Simulation summary

DD-r2SCANH with spin-orbit coupling predicts that B1 AgBr has a calculated bandgap of 2.55 eV. In the lab, it shows a band gap of 2.7 eV (rock-salt).